r2SCAN with HSE06 band edges run on Si (001) contacted by NbRh (remark: this method failed its lab check) finished: n-SBH = 0.36 eV, p-SBH = 0.76 eV
r2SCAN with HSE06 band edges run on MgY on Si(001) (remark: this method failed its lab check) finished: n-SBH = 0.06 eV, p-SBH = 1.06 eV
r2SCAN+rVV10 with HSE06 band edges run on Cu (111) in contact with tetragonal zirconia-type HfO2 (101) finished: n-SBH = 2.35 eV
r2SCAN+rVV10 with HSE06 band edges run on Ta(110) on ThO2(111) (fluorite structure) finished: n-SBH = 1.73 eV
r2SCAN+rVV10 with HSE06 band edges run on Zn (0001) in contact with Hf-ended SrHfO3 (010) finished: n-SBH = 2.28 eV
r2SCAN with HSE06 band edges run on InAlP2 (001) contacted by TiNi2Ga (remark: this method failed its lab check) finished: n-SBH = 0.81 eV, p-SBH = 1.42 eV
r2SCAN with HSE06 band edges run on ScIn3 on Cd2SeTe(001) (remark: this method failed its lab check) finished: n-SBH = -0.47 eV, p-SBH = 1.57 eV
r2SCAN with HSE06 band edges run on YIr2 on CdS(0001) (remark: this method failed its lab check) finished: n-SBH = -0.72 eV, p-SBH = 2.88 eV